compound & case & theory & remark & result \\
\hline
bare Mo(110) surface & reaction HfCl4 → HfCl3* + Cl* at a full inhibitor layer of pyridine (bound by pyridine → C5H4N* + ½ H2; 4.6 per nm²), 1.54 nm² cell, gas at 10 Pa & transition-state theory on r2SCAN+rVV10 & not checked against measurements; other bonds change too; with estimated vibrations & log10 of the reverse rate constant in s⁻¹ at 250 °C -0.8 \\
bare Cu(111) & reaction HfCp(NMe2)3 → C11H22HfN3* + H* (by C-H scission; HfCp(NMe2)3 = (cyclopentadienyl)tris(dimethylamido)hafnium) at a full inhibitor layer of 1,3-dimethylimidazol-2-ylidene (bound by IMe → C5H7N2* + ½ H2; 3.4 per nm²), less one molecule per cell,, 1.48 nm² cell, gas at 10 Pa & transition-state theory on optB88-vdW//r2SCAN+rVV10 & not checked against measurements; a higher saddle may lie on the way; a product has no bond to the surface, and might desorb; an unconfirmed saddle; the inhibitors move aside, over an unknown barrier; with estimated vibrations & log10 of the reverse rate constant in s⁻¹ at 250 °C 8.9 \\
a-Al$_2$O$_3$ with a surface OH coverage of 7.2 per nm² & reaction O-H* + BCl3 → O-BCl2* + HCl, 1.11 nm² cell, gas at 10 Pa & transition-state theory on rev-vdW-DF2//r2SCAN+rVV10 & this method missed its lab check on sticking probabilities; a lower path may exist; one patch of a glass that a learned potential made; other bonds change too; the saddle may be that of another motion; the slab has a lower form; with estimated vibrations & log10 of the reverse rate constant in s⁻¹ at 250 °C 6.4; base-10 logarithm of the reactive sticking coefficient, 250 °C 0.0 \\
a-HfO$_2$ with a surface OH coverage of 6.7 per nm² & reaction [C2H5S]* + Hf(NMe2)4 → NMe2* + [C2H5S]Hf(NMe2)3 (Hf(NMe2)4 = tetrakis(dimethylamido)hafnium) at a full inhibitor layer of ethanethiol (bound by EtSH + OH* → C2H5S* + H2O; 3.3 per nm²), 1.19 nm² cell, gas at 10 Pa & transition-state theory on rev-vdW-DF2//r2SCAN+rVV10 & not checked against measurements; from a constrained structure, not a true saddle; in the adsorbed product the ligand only bridges to the surface; one patch of a glass that a learned potential made; the products lie above the transition state; with estimated vibrations & log10 of the reverse rate constant in s⁻¹ at 250 °C 7.9 \\
bare TiN(100) & reaction MoO2Br2 → MoO2Br2* (between the inhibitors) at a full inhibitor layer of aniline (bound by aniline → C6H6N* + ½ H2; 4.5 per nm²), 1.78 nm² cell, gas at 10 Pa & transition-state theory on optB88-vdW//r2SCAN+rVV10 & not checked against measurements; from a constrained structure, not a true saddle; the top may be a constrained point on the way into the layer; with estimated vibrations & log10 of the reverse rate constant in s⁻¹ at 400 °C -6.2; base-10 logarithm of the reactive sticking coefficient, 400 °C -8.9 \\
a-Si$_3$N$_4$ with 4.3 NH$_2$/nm² and 4.3 NH/nm² & reaction [C2H3O2]* + Mo(PhEt)2 → [C2H3O2]Mo(PhEt)* + PhEt (Mo(PhEt)2 = bis(ethylbenzene)molybdenum) at a full inhibitor layer of acetic acid (bound by AcOH + NH2* → C2H3O2* + NH3; 4.3 per nm²), 1.16 nm² cell, gas at 10 Pa & transition-state theory on rev-vdW-DF2//r2SCAN+rVV10 & not checked against measurements; from a constrained structure, not a true saddle; its edge-sharing tetrahedra may be unusually reactive; one patch of a glass that a learned potential made; the slab has a lower form; the top may be a constrained point on the way into the layer; with estimated vibrations & log10 of the reverse rate constant in s⁻¹ at 250 °C 6.5; base-10 logarithm of the reactive sticking coefficient, 250 °C -23.1 \\
a-SiO$_2$ with a surface OH coverage of 4.1 per nm² & reaction [C4H9O3P]H* + Hf(NEtMe)4 → [C4H9O3P]Hf(NEtMe)3* + HNEtMe (Hf(NEtMe)4 = tetrakis(ethylmethylamido)hafnium) at a full inhibitor layer of butylphosphonic acid (bound by BuPO3H2 + OH* → PC4H10O3* + H2O; 3.4 per nm²), 1.45 nm² cell, gas at 10 Pa & transition-state theory on ωB97M-V//r2SCAN+rVV10 & not checked against measurements; a chelated product may be lower; from a constrained structure, not a true saddle; one patch of a glass that a learned potential made; the slab has a lower form; the top may be a constrained point on the way into the layer; with estimated vibrations & log10 of the reverse rate constant in s⁻¹ at 250 °C -4.4 \\
bare Ru(0001) & reaction HfI4 → HfI3* + I* at a full inhibitor layer of ethanol (bound by EtOH → C2H5O* + ½ H2; 5.7 per nm²), 1.57 nm² cell, gas at 10 Pa & transition-state theory on r2SCAN+rVV10 & not checked against measurements; a product has no bond to the surface, and might desorb; from a constrained structure, not a true saddle; includes a rearrangement of the surface; other bonds change too; the inhibitors move aside, over an unknown barrier; the top may be a constrained point on the way into the layer; with estimated vibrations & log10 of the reverse rate constant in s⁻¹ at 250 °C -29.0 \\